Computed values

- amorphous Zr69W19B7P5: r²SCAN (remark: a learned potential made the glass) constant-volume specific heat (harmonic approximation, 100 K) 0.165 J/(g K), constant-volume specific heat (harmonic approximation, 150 K) 0.199 J/(g K), constant-volume specific heat (harmonic approximation, 200 K) 0.217 J/(g K), constant-volume specific heat (harmonic approximation, 250 K) 0.226 J/(g K), constant-volume specific heat (harmonic approximation, 300 K) 0.232 J/(g K), constant-volume specific heat (harmonic approximation, 400 K) 0.239 J/(g K)
- amorphous GeO2, Ti(Ge): HSE (remark: this method missed its lab check; a learned potential made the glass; only 3 of 6 sites gave a value) std. dev. over sites, vertical level vs. VBM, -2 → -1 0.35 eV
- amorphous Ge32Se44S24: r2SCAN+rVV10 (remark: a learned potential made the glass; its conductivities tend to be high) Cahill-Watson-Pohl minimum thermal conductivity at T = 300 K 0.29 W/(m·K), Cahill minimum lattice thermal conductivity κ_min at high temperature 0.29 W/(m·K), P-wave velocity VP 2.37 km s⁻¹, transverse sound velocity vt 1.31 km s⁻¹
- amorphous Si71P15Zr14 oxide: r2SCAN+rVV10 (remark: a learned potential made the glass) mass density 2.67 g/cm3
- amorphous Al27.2Y12.8O60: r2SCAN+rVV10 (remark: a learned potential made the glass; this method failed its lab check; its conductivities tend to be low) κ at 300 K in the Allen-Feldman model 1.06 W/(m·K), α(300 K) 0.447 mm²/s
- amorphous Al33.9Si5.1O61: r²SCAN (remark: a learned potential made the glass) static dielectric constant 7.786
- amorphous Al18.8P9.7B7.6O63.9: r2SCAN+rVV10 (remark: a learned potential made the glass) constant-volume specific heat (harmonic approximation, 100 K) 0.269 J/(g K), constant-volume specific heat (harmonic approximation, 150 K) 0.425 J/(g K), constant-volume specific heat (harmonic approximation, 200 K) 0.562 J/(g K), constant-volume specific heat (harmonic approximation, 250 K) 0.678 J/(g K), constant-volume specific heat (harmonic approximation, 300 K) 0.774 J/(g K), constant-volume specific heat (harmonic approximation, 400 K) 0.919 J/(g K)
- amorphous Zn14.1Mg13.7In13.2Ga4.6O54.4: r2SCAN+rVV10 (remark: a learned potential made the glass; this method failed its lab check; its conductivities tend to be low) kAF (T = 600 K) 0.950 W/(m·K)